* IrPdSi2 [P21/m, no. 11]: hybrid DFT (HSE06) computed band-gap energy 0.00 eV
* wolframite nickel tungstate, Ga_{W}, 1 out of 4: SOGGA (remark: not the ground state) computed highest occupied to lowest unoccupied eigenvalue gap 0.000 eV
* Bi2SSe2, free-standing 2D crystal: GAM (remark: doubtful) IP 6.34 eV
* ordered Ga0.4Al0.6(10-11) slab [R-3m, no. 166], film thickness 5.0 Å: HISS (remark: doubtful: it includes the strain energy of another functional's geometry) surface formation energy 0.66 J m-2
* MgBi2O6 [P42/mnm, no. 136]: evGW0@r²SCAN computed band-gap energy 1.19 eV; vs lab value: band gap = 1.8 eV (approximate, n-type conducting)
* Ga5Al7 [C2/m]: DFT (r2SCAN) minimum distance between any two atoms 2.807 angstrom
* Zr2NbSi2 [P4/mbm, no. 127]: DFT-PBEsol elastic constant C33 241.3 GPa, elastic constant C44 129.1 GPa, Hill-averaged Poisson ratio 0.221, speed of sound (longitudinal, polycrystalline) 6.992 km s⁻¹, transverse acoustic velocity vT in polycrystalline form 4.184 km s⁻¹, Debye temperature from elastic constants 532.6 K
* BeHgZn3Te5(1 0 0) slab [Imm2, no. 44], film thickness 6.4 Å: DFT-PBEsol electron affinity χ 3.95 eV
* TiS2I2, sheet: HISS computed maximum gap around the Fermi energy 2.153 eV, computed highest occupied to lowest unoccupied eigenvalue gap 2.153 eV
* Rb2Ba3Cu2Sb2S10 [C2/m, no. 12], neutral H_{i}, cell size N_atoms = 38: r²SCAN+D3(BJ)-ATM total magnetic moment per cell 0.996 μ_B, largest on-site spin moment 0.140 μ_B
* SnTiNb2S8 [C2], Li substituting for Sn, 1 in 4: GFN1-xTB (tight binding) N(E) within ~0.4 eV of EF 0.806 states/eV per atom
* TaNb2W8(1 0 0) slab [C2/m, no. 12], film thickness 7.8 Å: DFT-PBEsol vacuum work function 3.98 eV
* Ca2RhPt3 [R-3m], neutral O interstitial, 24-atom cell, from the pure elements: DFT (r2SCAN) defect formation energy -0.75 eV
* Hf3CP [Cmcm, no. 63], B_{C}, 1 out of 6: r²SCAN+SOC (remark: doubtful: it includes the strain energy of another functional's geometry) substitutional energy 1.04 eV
* Sr4AuN2I [R-3m, no. 166], neutral Vac_{Sr} (site 2 of 2), cell size N_atoms = 32: BEEF-vdW total magnetic moment per cell 1.992 μ_B, largest on-site spin moment 0.422 μ_B
* alpha-alumina, Au_{Al}, 1 out of 16: hybrid DFT (HSE06) (remark: doubtful: it includes the strain energy of another functional's geometry) substitutional energy 11.07 eV
* TiPdNiAu [I-4m2]: EAM (force field) compression modulus 137 GPa
* ThIrAl [P31m], Ru substituting for Ir (next to 3 Al and 6 Th), 1 in 9: mBEEF N(E) within ~0.4 eV of EF 0.632 states/eV per atom
* Mn2Zn5 [C2/c, no. 15]: DFT (r2SCAN) (remark: not the ground state) V/N 14.2 Å³ per atom
* SrMg2Pt(11-20) slab [R3m, no. 160], film thickness 11.5 Å: optB88-vdW vacuum work function 3.29 eV
* RuCuZn2, (110) film, about 8 Å thick, with Pd for the outermost Cu: hybrid DFT (HSE06) computed band-gap energy 0.00 eV
* LaAuS2 [Pmma, no. 51]: DFT-PBEsol formation energy from the elements -1.32 eV per atom
* MnGaGe [P4/nmm, no. 129], As_{Ga}, 1 out of 8: DFT-PBEsol lattice constant a 3.929 angstrom, cell length c 5.619 angstrom, mean dopant–neighbour distance over the 9 closest atoms 2.625 angstrom, relative variation of the volume per atom 0.215 %
* Cd2Hg4Se5S [P1]: SOGGA11 formation energy from the elements -0.36 eV per atom